DFT results

Q: What does PBEsol give for Lu2NO [P4/mmm, tetragonal]?
A: The density of states within about 0.4 eV of the Fermi level is 0.213 states/eV per atom and the energy relative to the R-3m order is 29.78 meV/atom.

Q: What does HSE06 give for Zn3HgBeSe5 [C2, monoclinic] (ordering with Imm2 symmetry, 40% of pairs unlike)?
A: The lattice constant a is 5.634 Å, the lattice constant b is 28.93 Å, the lattice constant c is 3.983 Å, the density is 5.793 g/cm³ and the mean distance to the nearest neighbour is 2.429 Å.

Q: What does HSE06 give for Ga3Ru2La3 [C2/m, monoclinic] (remark: doubtful: it includes the strain energy of another functional's geometry)?
A: The formation energy is -0.59 eV/atom.

Q: What does HSE06 give for VCr [Imma]?
A: The theoretical band gap is 0.00 eV.

Task: estimate the Stillinger-Weber (force field) result for Hg4Se2STe [I-42m, tetragonal].
Answer: elastic constant C44 22.56 GPa, Poisson's ratio (Hill average) 0.342, longitudinal speed of sound in a polycrystal 3.087 km/s, transverse speed of sound in a polycrystal 1.512 km/s and elastic Debye temperature 165.3 K

Task: estimate the r²SCAN result for CuPd2Pt [P4/mmm, tetragonal].
Answer: formation energy -0.09 eV/atom

Q: What does PET-OMAD-S (machine-learned potential) give for VNb3O10 [P1, triclinic] (biaxially strained by -1.6% in the (001) plane)?
A: The energy relative to the unstrained cell is 3.844 meV/atom and the mean in-plane stress, positive in tension is -3.462 GPa.

Q: What does PBEsol give for Sn2Ge3Te5 [R-3m]?
A: The formation energy is -0.16 eV/atom.

Task: estimate the r²SCAN result for InNiTlF6 [P312, trigonal].
Answer: density 5.275 g/cm³, lattice constant a 5.482 Å and lattice constant c 5.951 Å

Task: estimate the PBEsol result for GaInB2As4 [Cm, monoclinic].
Answer: extinction coefficient at 193 nm 2.765

Q: What does PBEsol give for CoMnGe [I4mm, tetragonal]?
A: The magnetic moment is 0.99 μB/atom.
When CoMnGe (TiNiSi type, Pnma) is measured, the saturation moment per atom is 1.29 μB.

Task: estimate the HSE06 result for Sn3In3Pd4 [P2/c, monoclinic] (remark: doubtful: it includes the strain energy of another functional's geometry).
Answer: formation energy -0.55 eV/atom

Q: What does LDA give for Ti2Se [P6_3/mmc, hexagonal]?
A: The density of states within about 0.2 eV of the Fermi level is 0.587 states/eV per atom.

Task: estimate the B1WC result for InAgTe2 [Pmc2_1, orthorhombic] (remark: doubtful: it includes the strain energy of another functional's geometry).
Answer: energy relative to the Pna21 order 3.818 meV/atom

Task: estimate the HSE06 result for Ni5Pd2Fe2 [C2/m, monoclinic].
Answer: density of states within about 0.2 eV of the Fermi level 0.324 states/eV per atom, spin polarisation near the Fermi level -37.48 % and largest spin moment on one atom 3.460 μB

Q: What does HSE06 give for Ru2W3Ta3 [Immm, orthorhombic]?
A: The volume is 16.0 Å³/atom.